Computed values

| Crystal | Space group | System | Theory | Remark | Defect formation energy [eV] |
|---|---|---|---|---|---|
| tetragonal BiCu₂AgF₈ | I422 | neutral Ag self-interstitial (Agᵢ), 24-atom cell, μ_i = μ_i(pure element) | HSE06 hybrid DFT | doubtful: it includes the strain energy of another functional's geometry | 2.94 |